{"compound": "Ru(0001) with 1 ML of H in fcc sites", "system": "N atom (in C10H31N5Ta, which has no bond to the surface; bonded to H, 2 C and Ta) of reacted Ta(NMe2)5 (turned into C10H31N5Ta (with H from the slab, with no bond to the surface)), coverage 0.99 per nm²", "method": "r2SCAN ΔSCF on r2SCAN+rVV10 geometries", "remark": "its lab check passed, but had no case like this; other products may be lower; the hole is probably overscreened in this small cell; a charge-transfer final state, so the main line may lie higher", "core-level N 1s binding energy (from the Fermi level, calibrated to one measured line) [eV]": 400.79}
{"compound": "hydroxylated anatase TiO2(001), with 4.7 terminal OH per nm²", "system": "N atom (in NH4, which has no bond to the surface; bonded to 4 H; donating 3 H bonds to O) of reacted NH3 (turned into NH4 (with H from the slab, with no bond to the surface)), coverage 0.78 per nm²", "method": "r2SCAN ΔSCF on r2SCAN+rVV10 geometries", "remark": "the real surface's full reconstruction is left out; other products may be lower", "core-level N 1s binding energy (from the vacuum level of the adsorbate-free surface, calibrated to one measured line) [eV]": 407.49}
{"compound": "gaseous N,N'-diisopropylformamidine (HiPr-fmd)", "system": "N atom (bonded to 2 C), isolated molecule", "method": "HSE06 ΔSCF on r2SCAN+rVV10 geometries", "core-level N 1s binding energy (from the vacuum level, calibrated to one measured line) [eV]": 403.09, "core-level N 1s binding-energy shift (relative to N bonded to 3 H in gaseous NH3) [eV]": -2.43}
{"compound": "bare Cu(111) surface", "system": "N atom (bonded to 2 C) of intact adsorbed 1,2,4-triazole, coverage 1.14 per nm²", "method": "RPBE ΔSCF on r2SCAN+rVV10 geometries", "remark": "its lab check passed, but had no case like this; a charge-transfer final state, so the main line may lie higher", "core-level N 1s binding energy (from the Fermi level, calibrated to one measured line) [eV]": 399.25}
{"compound": "Si3N4 on (1-100) GaN", "system": "mean line of the regular N atoms inside the GaN in a stack", "method": "r2SCAN ΔSCF on HSE06 geometries", "remark": "one small model of the interface", "core-level N 1s binding energy (from the valence band maximum of GaN, calibrated to one measured line) [eV]": 395.72}
{"compound": "O/TiN(111) (1 ML in bulk-continuation N sites, 1/3 of the O present as OH)", "method": "RPBE ΔSCF on r2SCAN+rVV10 geometries", "remark": "its lab check passed, but had no case like this; an idealized termination", "core-level N 1s binding energy (interior line, in the bulk, from the Fermi level, calibrated to one measured line) [eV]": 397.22}
{"compound": "β-Si3N4(0001) with 6.0 NH2 and 6.0 NH per nm²", "system": "surface N atom (bonded to 2 H and Si, and to Hf of the adsorbate; donating 2 H bonds to N; level with the adsorbate-free surface's top heavy atom) beside intact adsorbed HfBr4, coverage 0.67 per nm²", "method": "HSE06 ΔSCF on r2SCAN+rVV10 geometries", "remark": "its lab check passed, but had no case like this", "core-level N 1s binding energy (from the vacuum level of the adsorbate-free surface, calibrated to one measured line) [eV]": 402.88, "core-level N 1s binding-energy shift (relative to the substrate's own line) [eV]": 2.44}
{"compound": "bare (001) surface of C54-TiSi2", "system": "N atom (bonded to 2 C and Si, and to Ti of the surface) of intact adsorbed SiMe2(NMe2)2, coverage 0.64 per nm²", "method": "r2SCAN ΔSCF on r2SCAN+rVV10 geometries", "remark": "its lab check passed, but had no case like this; the thin slab distorts; the surface is metastable, as it has a lower form; the hole is probably overscreened in this small cell", "core-level N 1s binding energy (from the Fermi level, calibrated to one measured line) [eV]": 399.97}